Q: What does PBEsol + Boltzmann transport with a constant mean free path give for hexagonal Sb₃SeZr₅ (space group #193) (r2SCAN structure) (remark: the same calculation in r2SCAN missed its lab check)?
A: The ordinary RH (B ∥ a, B → 0, 295 K) is 0.611 ×10⁻¹⁰ m³/C, the low-field ordinary Hall coefficient RH at 295 K for B ∥ c is 7.97 ×10⁻¹⁰ m³/C and the ordinary Hall coefficient R0 in the weak-field limit at 295 K, averaged over directions (negative for electron-like carriers) is 3.07 ×10⁻¹⁰ m³/C.

Q: What does r²SCAN-D4//ωB97X-D3(BJ) give for the gas-phase dissociative ionization e⁻ + Zr(NH2) → Zr⁺ + NH2 + 2 e⁻ (remark: not checked against measurements; a ground state's spin is unsure; an atom's spin-orbit lowering may be too small)?
A: The thermodynamic energy threshold E_thr at 0 K is 10.31 eV.

Q: What does RPBE//rev-vdW-DF2 give for scission of surface-bound Al(CH₃)I into surface-bound AlI and CH₃ on the Al/Sc termination of Al₃Sc(111) (remark: this method puts whole depositions too far uphill)?
A: The reaction energy with each species adsorbed separately is 0.35 eV.

Task: estimate the HSE06 on r²SCAN geometries result for a Zn atom (neighbours O at 1.91, 2.00 and 2.04 Å; nearest metal In at 3.05 Å; 1.99 Å from the defect) at an O vacancy (charge +1; the missing O was bonded to 1 In and 2 Zn; nearest metals In at 2.0 Å, Zn at 2.0 Å, Zn at 2.5 Å, In at 3.4 Å and In at 3.4 Å) in amorphous InGaZnO_x (In/Ga/Zn molar ratio 1/3/2) (remark: a learned potential made the glass; this form is never the stable one in HSE06).
Answer: atomic s spin population ρs in the PAW sphere 0.031 electrons, p-projected spin density integrated over the atomic PAW sphere 0.029 electrons and d contribution to the atomic spin moment inside the PAW sphere 0.007 electrons